[r2SCAN+rVV10] CuMnF4 (I4/mcm): net magnetization = 0.67 μB per atom